We ran r²SCAN on SrYNi₁₀ [#47] and found that its NN Ni–Ni separation is 2.38 Å, its nearest-neighbour Y–Ni distance is 2.78 Å and its nearest-neighbour Sr–Ni distance is 2.88 Å.
When CsAg₄Mn₃Cl₁₂ [#155] is calculated with r2SCAN+U+rVV10, the Mn quadrupolar coupling magnitude is 1.22 MHz and the highest Mn NQR frequency is 0.329 MHz.
When MnCoRh₄Ga₂ [#123] is calculated with r²SCAN, the magnetic polarization J is 0.86 T and the DOS spin polarization at EF is -28 %.
We ran r²SCAN on Ca₂LaNi₂ [#15] and found that its bulk modulus is 33 GPa.
We ran r²SCAN on Ag₂SO₄ [#227] and found that its electron effective mass m* is 0.47 m₀.
When AcZnPuO₆ [#149] is calculated with r²SCAN, the cell volume per atom is 15.1 Å³/atom.
When Bi2V3S6 [P63/mcm] is calculated with r²SCAN, the magnetization M is 0.00 μ_B/atom.
We ran r²SCAN on Mn₆NiPt [#123] and found that its avg. Bader vol. (Mn) is 12.3 Å³, its avg. Bader vol. (Ni) is 14.9 Å³ and its avg. Bader vol. (Pt) is 21.3 Å³.
When Cs₂K₂HgSb₂ [#166] is calculated with r2SCAN+rVV10, the ab-plane hole mass is 1.8 m₀ and the mh* (∥ c) is 1.1 m₀.
We ran r²SCAN on Pd₄Pt₃Cu [#12] and found that its main component Vzz of the EFG tensor at Cu is 0.49 ×10²¹ V/m², its EFG asymmetry parameter η at the Cu site is 0.53, its Cu quadrupolar coupling magnitude is 2.59 MHz and its highest Cu NQR frequency is 1.35 MHz.
We ran r2SCAN+rVV10 shifted to the HSE06 gap on TlPmCdCl₆ [#163] (remark: 4f levels left out) and found that its direct-transition absorption onset at α = 1 × 10⁴ cm⁻¹ is 4.97 eV, its calculated blueshift of the absorption onset from the bandgap is 0.39 eV, its direct-transition absorption onset at α = 10 × 10⁴ cm⁻¹ is 5.54 eV, its α at 589 nm (direct transitions only) is 0.00 per μm and its ideal solar cell efficiency for a 0.5 μm thick absorber with direct absorption only is 0.0 %.
We ran r²SCAN on Ca₂AlVO₆ [#12] and found that its b-axis hole mass mh,b is 1.1 m₀, its mh* (∥ c) is 1.2 m₀ and its effective hole mass mh along the reciprocal axis a* is 29 m₀.